formula; space group; functional; crystallographic density D_x [g/cm³]; signed distance to the hull of all other phases (positive above) [meV/atom]
LaV3O6; C2/m, no. 12; r²SCAN+U; 4.99; 60
RbMoO2; R-3m, no. 166; r²SCAN+U; 5.99; 79